First-principles data

| crystal | theory | remark | thermochemical threshold energy at 0 K [eV] |
|---|---|---|---|
| the gas-phase dissociative ionization e⁻ + SnEt3 → SnEt2⁺ + C2H5 + 2 e⁻ | ωB97M-V//ωB97X-D3(BJ) | not checked against measurements | 8.90 |